Crystal; Symmetry; System; Theory; Work function φ [eV]
monoclinic Co2SiP; C2/m; (31-1) slab, non-spin-polarized; r²SCAN; 4.81
monoclinic Y5Ni2; C2/c; (312) slab, non-spin-polarized; r²SCAN; 3.08
orthorhombic OsAlSb; Cmce; (110) slab; r²SCAN+rVV10; 4.57
michenerite (BiPdTe); -; (210) slab; r²SCAN; 4.60
orthorhombic Ti3Ru6AlSi2; Immm; (110) slab; r²SCAN; 3.94
CoNi2; R-3m; (0001) surface; r²SCAN; 4.76
orthorhombic La3Ni2Cu9; Immm; (012) slab, non-spin-polarized; r²SCAN; 3.40
cubic PaIr3; Pm-3m; (111) slab; r²SCAN; 4.35
tetragonal Er4WN4; P4/nmm; (111) slab; r²SCAN; 2.79
tetragonal Co2Pt2N; I4/mmm; (112) slab; r²SCAN; 5.22
double perovskite Ba2FeWO6; Fm-3m; (110) slab; r²SCAN; 3.47
tetragonal YPt8Cu4; I4/mmm; (110) slab; r²SCAN; 5.10
Os2TaAl; Fm-3m; (331) surface; r²SCAN+rVV10; 4.74
monoclinic Pd5B2; C2/c; (201) slab; r²SCAN; 4.79
hexagonal PdReN2; P6_3/mmc; (10-13) slab; r²SCAN; 4.97
orthorhombic CsZr4Ga2Sn2; Cmmm; (010) slab; r²SCAN; 1.57